According to r²SCAN+rVV10, the band of the bend of OH bonded to Si (mixed with the Si-O stretch of OH bonded to Si; motion of the slab's own bonds; the 3rd highest in wavenumber of 3 such; one mode per cell) at the reacting site after the step O-H* + HfCp(NMe2)3 → O-Hf(C5H5)(NMe2)2* + HNMe2 on hydroxylated α-cristobalite SiO2(101) (single silanols, 4.9 OH/nm²) (1.6 nm² cell) (remark: not checked against measurements; the product may have lower forms) has an infrared band strength per cell for out-of-plane polarisation of 1.7 km/mol.